Calculated properties

We ran r2SCAN meta-GGA on LiRhGeO4 [Imma] and found that its computed lowest direct bandgap is 2.13 eV.